First-principles data

## ZnCa$_3$Ge$_3$ (space group C2/m, no. 12)
r2SCAN results
stiffness coefficient c$_{44}$: 45.6 GPa
stiffness coefficient c$_{55}$: 41.5 GPa
stiffness coefficient c$_{66}$: 36.3 GPa
stiffness coefficient c$_{15}$: -1.2 GPa
stiffness coefficient c$_{25}$: 3.9 GPa
stiffness coefficient c$_{35}$: -1.0 GPa

## V$_2$PdSe$_4$S$_2$ (space group C2/m, no. 12)
r2SCAN+rVV10 results
volume: 19.3 Å3/atom

## YScAs (space group P4/nmm)
r2SCAN results
remark: metallic, and in good metals electrons carry most of the heat
electronic contribution to the thermal conductivity at room temperature (Wiedemann–Franz law): 16 W/mK
K/G: 1.42
v$_l$: 5.57 km s⁻¹
shear sound velocity: 3.35 km s⁻¹
average sound velocity: 3.71 km s⁻¹
θ$_D$: 392 K
lower limit of lattice thermal conductivity: 0.86 W/mK

## PdNi$_4$Mn (space group F$\bar{4}$3m, no. 216)
r2SCAN results
μ_Mn: 4.00 μB
μ_Ni: 0.68 μB
μ_Pd: 0.12 μB

## Rh$_2$VScSb$_2$ (space group Pmn2$_1$, no. 31)
r2SCAN results
minimum vanadium–rhodium bond distance d$_{min}$: 2.41 angstrom
minimum rhodium–antimony bond distance d$_{min}$: 2.58 angstrom
minimum scandium–rhodium bond distance d$_{min}$: 2.71 angstrom

## Y$_5$SrTe$_6$ (space group C2/m, no. 12)
r2SCAN+rVV10 results
product of resistivity and electron mean free path along the least favourable axis: 26.0 ×10⁻¹⁶ Ω m²

## Gd2Mo3O12 (space group C2/c)
r2SCAN results
V$_{zz}$ at the Gd nucleus: -5.53 ×10²¹ V/m²
gadolinium electric field gradient (EFG) asymmetry parameter: 0.34
magnitude of e²qQ/h at the Gd site: 170 MHz
highest nuclear quadrupole resonance frequency of gadolinium: 86.6 MHz

## MnCuS$_2$ (space group P$\bar{4}$m2, no. 115)
r2SCAN results
width of the hyperbolic region: 0.00 eV
⟨ε$_2$^inter⟩ (800–2500 nm): 3.6

## Ca2TaWO6 (space group R3)
r2SCAN+U results
effective hole mass parallel to the ab plane: 2.2 m_e
m*$_h$,∥c: 37 m_e

## KSrFeCmO$_6$ (space group F$\bar{4}$3m, no. 216)
r2SCAN+U results
volume: 13.2 Å3/atom

## La$_5$As$_4$Te (space group C2/m, no. 12)
r2SCAN+rVV10 results
V$_{zz}$ at the Te nucleus: -1.83 ×10²¹ V/m²
tellurium electric field gradient (EFG) asymmetry parameter: 0.01

## Pd$_7$HfSb$_2$ (space group I4/mmm, no. 139)
r2SCAN results
plasma energy ħω_p: 3.09 eV
root-mean-square Fermi velocity: 4.55 ×10⁵ m/s
figure of merit ρ$_{0λ}$: 28.0 ×10⁻¹⁶ Ω m²
ħω_p,min: 2.68 eV
maximum plasma frequency: 3.28 eV
ρλ along the most favorable axis: 24.9 ×10⁻¹⁶ Ω m²

## PtCrV$_2$N (space group P4/mmm, no. 123)
r2SCAN results
DOS at E$_F$ with SOC: 0.71 per eV per atom
atomisation energy per atom including spin-orbit effects: 5.32 eV per atom

## BiCsGeO$_4$ (space group P2$_1$/m, no. 11)
HSE06 results
calculated direct gap E$_g$^dir: 4.75 eV
calculated electronic band gap E$_g$ with SOC included: 4.30 eV
calculated direct band gap with SOC: 4.34 eV

## Ti3Pt2Ga (space group P4/mmm)
r2SCAN results
modulus of rigidity: 93.5 GPa
tensile modulus: 237 GPa
Poisson ratio: 0.27
density: 10.8 g cm⁻³
bulk modulus: 170 GPa
elastic anisotropy index Aᵁ: 0.61

## Ti4MoNi (space group P4/mmm)
r2SCAN results
density: 6.25 g cm⁻³

## Zr$_4$HgS$_8$ (space group R$\bar{3}$m, no. 166)
r2SCAN+rVV10 results
mean Bader basin volume V$_{Bader}$ of Hg: 38.5 Å³
mean Bader basin volume V$_{Bader}$ of Zr: 12.3 Å³
mean Bader basin volume V$_{Bader}$ of S: 29.6 Å³

## AuNa$_2$CsO$_2$ (space group Pnnm, no. 58)
HSE06 results
calculated band-gap energy: 3.19 eV

## VMo4Cr (space group P4/mmm)
r2SCAN results
perceptual lightness L*: 83
colour parameter a*: -2
CIELAB yellow-blue coordinate b*: 4
chroma in the CIE L*a*b* colour space: 5

## Rb6ZrF12 (space group R-3)
r2SCAN results
minimum zirconium–fluorine bond distance d$_{min}$: 2.02 angstrom
first-neighbor distance r(F–F): 2.38 angstrom
minimum rubidium–fluorine bond distance d$_{min}$: 2.73 angstrom

## V$_2$Cr$_3$Mn$_3$O$_{16}$ (space group P1, no. 1)
r2SCAN+U results
stiffness coefficient c$_{24}$: -1.1 GPa
stiffness coefficient c$_{25}$: 0.2 GPa
stiffness coefficient c$_{26}$: 3.3 GPa
stiffness coefficient c$_{34}$: -1.4 GPa
stiffness coefficient c$_{35}$: -3.1 GPa
stiffness coefficient c$_{36}$: 1.6 GPa

## KScP2S6 (space group Fdd2)
r2SCAN+rVV10 results
K 3p PDOS per atom integrated over occupied states: 6.0
band center ε_3p − E$_{VBM}$ of occupied K states: -12.32 eV
Sc 3d PDOS per atom integrated over occupied states: 1.6
P 3p PDOS per atom integrated over occupied states: 2.9
S 3p PDOS per atom integrated over occupied states: 4.6
band center ε_3p − E$_{VBM}$ of occupied S states: -1.90 eV

## SnAuCa$_2$ (space group P4/mmm, no. 123)
r2SCAN results
Ca 3d PDOS at E$_F$ (states/eV/Ca atom): 0.24
Au 5d PDOS at E$_F$ (states/eV/Au atom): 0.054
Sn 5s PDOS at E$_F$ (states/eV/Sn atom): 0.038
Sn 5p PDOS at E$_F$ (states/eV/Sn atom): 0.62

## VMnP (space group P-62m)
r2SCAN results
reflectance (λ = 450 nm): 51 %
reflectance (λ = 550 nm): 58 %
reflectance (λ = 633 nm): 59 %
reflectance (λ = 650 nm): 60 %

## Ga$_4$Rh$_3$NiSr$_2$ (space group P$\bar{4}$m2, no. 115)
r2SCAN results
magnitude of e²qQ/h at the Ni site: 2.07 MHz
highest nuclear quadrupole resonance frequency of nickel: 1.04 MHz

## Ta3WRu2 (space group P4/mmm)
r2SCAN results
plasma energy ħω_p: 4.02 eV
root-mean-square Fermi velocity: 4.32 ×10⁵ m/s
figure of merit ρ$_{0λ}$: 14.5 ×10⁻¹⁶ Ω m²
ħω_p,min: 3.07 eV
maximum plasma frequency: 4.43 eV
ρλ along the most favorable axis: 11.9 ×10⁻¹⁶ Ω m²

## La4Ni4Bi3Sb5 (space group P-4m2)
r2SCAN+rVV10 results
occupied Bi 6s band center relative to the Fermi level: -10.80 eV
Bi 6p PDOS per atom integrated over occupied states: 3.2
occupied Bi 6p band center relative to the Fermi level: -2.51 eV
Sb 5s PDOS per atom integrated over occupied states: 1.6
occupied Sb 5s band center relative to the Fermi level: -9.67 eV
Sb 5p PDOS per atom integrated over occupied states: 3.6

## Bi$_4$Ca$_{12}$N$_3$S (space group Im$\bar{3}$m, no. 229)
r2SCAN+rVV10 results
volume: 24.6 Å3/atom

## RuY$_6$Cl$_{10}$ (space group P$\bar{1}$, no. 2)
r2SCAN+rVV10 results
Y 4d PDOS per atom integrated over occupied states: 1.7
band center ε_4d − E$_{VBM}$ of occupied Y states: -3.38 eV
Ru 4d PDOS per atom integrated over occupied states: 7.4
band center ε_4d − E$_{VBM}$ of occupied Ru states: -2.38 eV
Cl 3p PDOS per atom integrated over occupied states: 5.4
band center ε_3p − E$_{VBM}$ of occupied Cl states: -5.91 eV

## ZnAuPtBa$_2$ (space group P2$_1$/m, no. 11)
r2SCAN results
width of the hyperbolic region: 0.00 eV
⟨ε$_2$^inter⟩ (800–2500 nm): 28

## CoFe$_4$V$_5$ (space group P4/mmm, no. 123)
r2SCAN results
V 3d PDOS per atom integrated over occupied states: 3.9
occupied V 3d band center relative to the Fermi level: -2.33 eV
Fe 3d PDOS per atom integrated over occupied states: 6.7
occupied Fe 3d band center relative to the Fermi level: -2.95 eV
Co 3d PDOS per atom integrated over occupied states: 7.7
occupied Co 3d band center relative to the Fermi level: -2.59 eV

## Zn$_2$AuHf (space group Cmcm, no. 63)
r2SCAN results
⟨ε$_2$^inter⟩ (800–2500 nm): 33